| formula | symmetry | theory | result |
|---|---|---|---|
| AuIr2Y3Zn3 | P-62m | DFT (r2SCAN) | first-neighbor distance r(Ir–Zn) 2.70 Å; first-neighbor distance r(Au–Zn) 2.71 Å; first-neighbor distance r(Y–Ir) 2.91 Å |
| Ag2Ca3Sr2 | C2/m | DFT (r2SCAN) | first-neighbor distance r(Ca–Ag) 3.13 Å; first-neighbor distance r(Sr–Ag) 3.33 Å |
| FeIr4 | I4/m | DFT (r2SCAN) | first-neighbor distance r(Fe–Ir) 2.68 Å |
| RhZn2 | Fddd | DFT (r2SCAN) | first-neighbor distance r(Rh–Zn) 2.60 Å |